{"formula": "yttrium disilicide (YSi2)", "case": "slab cut parallel to the (10-11) plane, about 8 Å thick, with Sn for the outermost Si", "xc": "r²SCAN", "average DOS within approximately ±0.2 eV of the Fermi level [states/eV per atom]": 0.466}
{"formula": "Ni2CuIn", "sg": "I-4m2", "xc": "TASK", "average DOS within approximately ±0.2 eV of the Fermi level [states/eV per atom]": 0.526, "avg. Fermi velocity vF [10⁵ m/s]": 5.481}
{"formula": "Y4PtZn2Al", "sg": "R-3m", "xc": "LDA", "average DOS within approximately ±0.2 eV of the Fermi level [states/eV per atom]": 0.550}
{"formula": "Ni6SnTe2", "sg": "I4mm", "case": "(100) facet, 3.7 Å film", "xc": "HSE12s", "average DOS within approximately ±0.2 eV of the Fermi level [states/eV per atom]": 0.464}
{"formula": "VMo6", "sg": "R-3m", "case": "(10-11) facet, 3.7 Å film", "xc": "HSE06", "average DOS within approximately ±0.2 eV of the Fermi level [states/eV per atom]": 0.708}
{"formula": "NbNi4", "sg": "Imma", "xc": "r²SCAN", "average DOS within approximately ±0.2 eV of the Fermi level [states/eV per atom]": 0.500}
{"formula": "MgZrRh", "sg": "Pnma", "case": "(010) facet, 9.4 Å film", "xc": "PBEsol", "average DOS within approximately ±0.2 eV of the Fermi level [states/eV per atom]": 0.625}
{"formula": "LuIrAl", "sg": "P-62m", "case": "(10-10) facet, 6.0 Å film", "xc": "PBEsol", "remark": "doubtful", "average DOS within approximately ±0.2 eV of the Fermi level [states/eV per atom]": 0.513}
{"formula": "YPdGa", "sg": "Pnma", "case": "(001) facet, 11.3 Å film", "xc": "r²SCAN", "average DOS within approximately ±0.2 eV of the Fermi level [states/eV per atom]": 0.628}
{"formula": "RuZn2Si", "case": "slab cut parallel to the (10-10) plane, about 10 Å thick (on the ordered crystal's own axes), with Rh for the outermost Ru", "xc": "BEEF-vdW", "remark": "doubtful", "average DOS within approximately ±0.2 eV of the Fermi level [states/eV per atom]": 0.326}
{"formula": "Y2CoAl", "sg": "P4/mmm", "xc": "r²SCAN", "average DOS within approximately ±0.2 eV of the Fermi level [states/eV per atom]": 0.454, "avg. Fermi velocity vF [10⁵ m/s]": 4.313, "spin polarization around the Fermi energy [%]": 5.51, "maximum spin magnetic moment on a single atom [μ_B]": 1.563}
{"formula": "BaIrGe", "sg": "P4/nmm", "case": "(100) facet, 10.5 Å film", "xc": "PBEsol", "average DOS within approximately ±0.2 eV of the Fermi level [states/eV per atom]": 0.619}
{"formula": "ScCoCuIn", "sg": "F-43m", "xc": "HSE06", "average DOS within approximately ±0.2 eV of the Fermi level [states/eV per atom]": 0.217, "spin polarization around the Fermi energy [%]": 25.54}
{"formula": "In6GaSn2", "sg": "C2/m", "case": "(001) facet, 10.1 Å film", "xc": "PBEsol", "average DOS within approximately ±0.2 eV of the Fermi level [states/eV per atom]": 0.394}
{"formula": "LaZr2Ir2", "sg": "I4/mmm", "case": "(100) facet, 9.0 Å film", "xc": "BEEF-vdW", "average DOS within approximately ±0.2 eV of the Fermi level [states/eV per atom]": 1.250}
{"formula": "MnFe4Ni", "sg": "Amm2", "xc": "HSE06", "average DOS within approximately ±0.2 eV of the Fermi level [states/eV per atom]": 0.300, "spin polarization around the Fermi energy [%]": -25.27, "maximum spin magnetic moment on a single atom [μ_B]": 3.586}
{"formula": "NaCl-type neptunium arsenide", "observed": "ordered moment 2.5 μB (NaCl type, single crystal, for Np, field-induced ferromagnetic state at 50 kOe, neutron diffraction)", "xc": "LDA", "average DOS within approximately ±0.2 eV of the Fermi level [states/eV per atom]": 3.940, "avg. Fermi velocity vF [10⁵ m/s]": 0.788, "spin polarization around the Fermi energy [%]": 90.42, "maximum spin magnetic moment on a single atom [μ_B]": 3.519}
{"formula": "CrCo3", "case": "slab cut parallel to the (0001) plane, about 8 Å thick, with Ir for the outermost Co", "xc": "HSE06", "remark": "doubtful: the run may have ended in a false, metastable or unconverged electronic or spin state", "average DOS within approximately ±0.2 eV of the Fermi level [states/eV per atom]": 0.373, "spin polarization around the Fermi energy [%]": 36.03, "maximum spin magnetic moment on a single atom [μ_B]": 3.085}
{"formula": "Zr2Sn", "sg": "I4/mcm", "case": "(101) facet, 6.6 Å film", "xc": "HSE06", "average DOS within approximately ±0.2 eV of the Fermi level [states/eV per atom]": 0.767}
{"formula": "Hf2RuZn", "sg": "P4/mmm", "case": "(110) facet, 13.6 Å film", "xc": "PBEsol", "average DOS within approximately ±0.2 eV of the Fermi level [states/eV per atom]": 0.511}
{"formula": "Au3In2Bi2", "sg": "C2/m", "case": "(001) facet, 17.2 Å film", "xc": "SG4", "average DOS within approximately ±0.2 eV of the Fermi level [states/eV per atom]": 0.383}
{"formula": "Sc4ZrPd5", "sg": "P4/mmm", "case": "(101) surface, 9.5 Å film", "xc": "PBEsol", "average DOS within approximately ±0.2 eV of the Fermi level [states/eV per atom]": 0.813}
{"formula": "Nb4Sn3", "sg": "I4/mmm", "case": "(101) facet, 3.5 Å film", "xc": "HISS", "average DOS within approximately ±0.2 eV of the Fermi level [states/eV per atom]": 0.722}
{"formula": "LaPtAuSi2", "case": "slab cut parallel to the (100) plane, about 11 Å thick (on the ordered crystal's own axes)", "xc": "HISS+SOC", "average DOS within approximately ±0.2 eV of the Fermi level [states/eV per atom]": 0.364}